monoclinic K2AlRhSeS3 (Cm) (superlattice period 2 + 2) was studied in r²SCAN, where its hole effective mass (harmonic mean over directions) equals 1.285 m_0.
Within PET-MAD-S 1.6 (machine-learned potential), trigonal Sr2Ag2PBi (P3m1) is found to have a compression modulus of 45 GPa.